DFT results

crystal  space group  functional  remark  PbCaTi2O6–PbCaZr2O6 mixing energy (I-42m endmembers as reference) [meV per atom]
TiZrCaPbO6  I-4  AM05  doubtful: the cell and its end members may not have kept one structure  4.794